Simulation summary

Q: What does PBEsol+SOC give for CoCu in P$\bar{3}$m1?
A: The DOS within ~0.4 eV of E$_{F}$ is 1.016 states/eV per atom, the largest local magnetic moment (spin contribution) is 1.676 μ_B and the largest orbital moment magnitude on any atom is 0.119 μ_B.

Task: estimate the r2SCAN meta-GGA result for Ba2Ru2O7 in Fd-3m (on the lattice of Ca2Ru2O7).
Answer: DOS within ~0.4 eV of E$_{F}$ 0.648 states/eV per atom